Simulation summary

| formula | case | functional | remark | result |
|---|---|---|---|---|
| Si(100)-(2×1), with one H on each dimer atom | reaction Si-H* + SiH3Cl → Si-SiH3* + HCl, 1.18 nm² cell | rev-vdW-DF2//r²SCAN+rVV10 | r2SCAN+rVV10 missed its lab check on barriers | activation barrier (from the adsorbed state) 1.70 eV; transition-state energy (relative to the separated reactants) 1.44 eV |
| α-cristobalite SiO2(101) with single silanols (one OH per surface Si) at 4.9 per nm² | reaction O-MoCl4* + AlEt3 → O-MoEtCl3* + AlEt2Cl (ligand swap with a co-reactant; following O-H* + MoCl5 → O-MoCl4* + HCl; the grafted Mo is bonded to one O of the surface), slab model with a 1.63 nm² lateral cell | r²SCAN+rVV10 | not checked against measurements; no saddle was found; the barrier from the intact adsorbed state is unknown | activation barrier (from the start of the path) 0.00 eV; overall barrier (largest rise from any state to a later one, desorption included) 1.35 eV |